Q: What does hybrid DFT (HSE06) give for WNbAl10 (space group P312)?
A: The formation energy is -0.2 eV/atom.

Task: estimate the rVV10 result for Cu2In2SnSb (space group P-4m2).
Answer: formation energy 0.0 eV/atom